Computed values

Crystal & System & Functional & Remark & Result \\
\hline
otherwise clean Si(001)-2×1, with its top layer of Ge & reaction SnH2* → SnH* + H* (decomposition of an adsorbed fragment; the group's H moves to a surface Ge atom that is two bonds from its site) bridging the two atoms of one dimer (Ge and Ge), 2.36 nm² cell & r²SCAN+rVV10 & - & final-state H–Ge bond length (new bond) 1.54 Å \\
otherwise clean Ge(001)-2×1 under −3.0% in-plane strain & reaction SiH3* → SiH2* + H* (decomposition of an adsorbed fragment; the group's H moves to a surface Ge atom that is three or more bonds from its site, and its Si atom bonds to a surface Ge atom that is two bonds from its site) at the two atoms of one dimer (Ge-SiH3 and Ge-H), surface cell area 2.41 nm² & r²SCAN+rVV10 & a state with two lone dangling bonds may have a lower, spin-polarized form & bond distance of the new H-Ge bond in the product state 1.54 Å; bond distance of the new Si-Ge bond in the product state 2.44 Å \\